Calculated properties

With rev-vdW-DF2//r²SCAN+rVV10, we obtain for the reaction Cu* + TiF4(g) → [1 Ti in Cu's place, with 3 F adsorbed]* + CuF(g) at a top Cu atom (originally bonded to 1 O) on pristine Cu₂O(111) surface (cell area 1.24 nm²) (remark: not checked against measurements; a state may be metastable; its electronic state is in doubt; the new atom lies far from the old one's site) an energy change of the conversion reaction of 1.76 eV. With r²SCAN-D4//ωB97X-D3(BJ), we obtain for Cl⁻ formation from gaseous SnCl₂(OH) by electron-induced ion-pair dissociation, leaving SnCl(OH)⁺ (remark: not checked against measurements) an E_th (thermochemical, 0 K) of 8.00 eV. As measured, Si (Fd-3m) has a defect level above the valence band of 0.95 eV (for Cr, donor (0/+), interstitial) and a defect level below the conduction band of 0.22 eV (for Cr, donor 0/+, interstitial). With DD-r²SCAN, we obtain for interstitial Cr in diamond cubic Si (space group Fd-3m) (net spin 5 μB at charge +1 and 4 μB at charge 0) a charge-state transition level (+/0) referenced to the VBM of 1.07 eV and a charge-state transition level (+/0) under the CBM of 0.08 eV. With rev-vdW-DF2, we obtain for the reaction iPr-dad* → CH3CH(CH3)NCHCHNC(CH3)CH3* + H* on Al/Co-terminated CoAl(110) (iPr-dad: 1,4-diisopropyl-1,4-diazabutadiene) (remark: this method missed its lab check) an activation barrier relative to the adsorbed reactant of 0.62 eV and a transition-state energy relative to the gas-phase reactant of -2.60 eV. Calculations on a free-standing (11-20) film of 11 cation layers cut from wurtzite (P63mc) GaN (bare) with one-shot HSE06 on r²SCAN+rVV10 orbitals and geometries (remark: this method missed its lab check; the k-mesh can miss a band edge) yield a mean bulk-based ionization potential (IP) of the top and bottom surfaces of 6.64 eV. Calculations on the reaction of WOF₄ with HCl to form WOClF₃ and HF in the gas phase with ωB97M-V//ωB97X-D3(BJ) (remark: this method missed its lab check on activation energies) yield a singlet TS enthalpy relative to isolated reactants (T = 298 K) of 46.1 kJ/mol. Calculations on GaN in the flat-layer P6_3/mmc-type hexagonal structure (planarity imposed), 8.33% of cation sites occupied by Y (no applied stress, one SQS realization with cell contents Ga₄₄Y₄N₄₈) with r²SCAN+rVV10 (remark: not checked against measurements) yield an energy relative to the wurtzite phase of 415.8 meV per formula unit. Calculations on an O atom (bonded to 3 Ga and 1 Zn; to 2 Ga and 1 Zn without the defect; 1.85 Å from the defect) at an O vacancy (charge +2; the missing O was bonded to 3 Ga; nearest metals Ga at 1.9 Å, Ga at 1.9 Å, Ga at 2.4 Å, Zn at 2.7 Å and Zn at 3.1 Å) in amorphous In-Ga-Zn oxide (In:Ga:Zn = 1:3:2) with LAK on r²SCAN geometries (remark: such values missed their lab check; a learned potential made the glass) yield a ¹⁷O quadrupole coupling C_Q (eQV_zz/h) of -3.04 MHz. Calculations on the etch step (*O)3HfF + HF(g) + H2O(g) → (*O)2HfF2···*OH + H2O(g) (HF adding across the Hf-O back bond, with H2O as the proton's relay; Hf in place of the reacting Si atom) on α-cristobalite SiO2(101) with 4.9 single silanols per nm² (1.63 nm² cell) with r²SCAN+rVV10 yield a length of the newly formed Hf–F bond in the product of 1.95 Å and a length of the newly formed O–H bond in the product of 0.97 Å. Calculations on the aqueous-phase reaction between HF and Si₂H₆ forming SiH₃F and SiH₄ (in pure water, 1 M undissociated molecules, continuum solvation only) with r²SCAN-D4/SMD//B3LYP-D4 (remark: checked against only a few measurements; the continuum hydrates HF too weakly) yield a Gibbs free energy of reaction at 25 °C of -108.8 kJ/mol. With r²SCAN (VASP), we obtain for Ti solute atom at an Ge lattice site, coherent TB on (111), in Ge (space group Fd-3m) (q = 0) a relaxation volume at a bulk-like site far from the fault plane of 7.1 Å^3. Calculations on the decomposition of the NO adsorbate to N and O adatoms on tungsten (110) with harmonic transition-state theory on RPBE//rev-vdW-DF2 (remark: the saddle has no imaginary mode on a rigid slab; the saddle is mainly another motion than the bond's breaking) yield a log10(k_f/s⁻¹) at 200 °C of 12.5, a log10(k_f/s⁻¹) at 300 °C of 12.5, a log10(k_f/s⁻¹) at 400 °C of 12.6 and a log10 k_b (s⁻¹ per site, unit coverages) at 300 °C of -16.0.